Calculated properties

* methylated amorphous SiO2 (a model of SiOCH), with 2.8 Si-CH3 and 1.4 OH per nm², reaction O-H* + TiCl4 → O-TiCl3* + HCl, 1.45 nm² cell, gas at 10 Pa: transition-state theory on HSE06-D3(BJ)//r²SCAN+rVV10 (remark: r2SCAN+rVV10 missed its lab check on sticking probabilities; one patch of a glass that a learned potential made; the slab may have a lower form) Arrhenius E_a of the reaction from the adsorbed state at 250 °C 0.46 eV, log10 of the rate constant from the adsorbed state in s⁻¹ at 250 °C 8.2, base-10 logarithm of the reverse rate coefficient in s⁻¹ at 250 °C 5.9, log10 of the reactive sticking probability at 250 °C -2.9
* amorphous Si₃N₄ with 4.3×10¹⁴ cm⁻² NH₂ and 4.3×10¹⁴ cm⁻² NH, reaction Ru(tmm)(CO)3 → Ru(tmm)(CO)2* + CO (Ru(tmm)(CO)3 = tricarbonyl(trimethylenemethane)ruthenium) at a full inhibitor layer of benzenethiol (bound by PhSH + NH2* → C6H5S* + NH3; 3.4 per nm²), 1.16 nm² cell, gas at 10 Pa: transition-state theory on HSE06-D3(BJ)//r²SCAN+rVV10 (remark: not checked against measurements; a higher saddle may lie on the way; from a constrained structure, not a true saddle; its edge-sharing tetrahedra may be unusually reactive; one patch of a glass that a learned potential made; the slab has a lower form; with estimated vibrations) Arrhenius E_a of the reaction from the adsorbed state at 250 °C 3.09 eV, log10 of the rate constant from the adsorbed state in s⁻¹ at 250 °C -16.4, base-10 logarithm of the reverse rate coefficient in s⁻¹ at 250 °C 11.5, log10 of the reactive sticking probability at 250 °C -30.0
* amorphous Al₂O₃ with 7.2 OH/nm², reaction OH* + phenol → OPh* + H2O, 1.11 nm² cell, gas at 10 Pa: transition-state theory on HSE06-D3(BJ)//r²SCAN+rVV10 (remark: r2SCAN+rVV10 missed its lab check on sticking probabilities; includes a surface proton's move; one patch of a glass that a learned potential made; the slab has a lower form) Arrhenius E_a of the reaction from the adsorbed state at 250 °C 0.90 eV, log10 of the rate constant from the adsorbed state in s⁻¹ at 250 °C 4.0
* bare Ru(0001) surface, reaction Hf(NMe2)4 → C8H23HfN4* + H* (by C-H scission; Hf(NMe2)4 = tetrakis(dimethylamido)hafnium) at a full inhibitor layer of butanal (bound by butanal → C4H7O* + ½ H2; 3.8 per nm²), less one molecule per cell,, 1.57 nm² cell, gas at 10 Pa: transition-state theory on rev-vdW-DF2//r²SCAN+rVV10 (remark: not checked against measurements; with estimated vibrations) Arrhenius E_a of the reaction from the adsorbed state at 250 °C 0.40 eV, log10 of the rate constant from the adsorbed state in s⁻¹ at 250 °C 9.2, base-10 logarithm of the reverse rate coefficient in s⁻¹ at 250 °C 7.8, log10 of the reactive sticking probability at 250 °C -8.2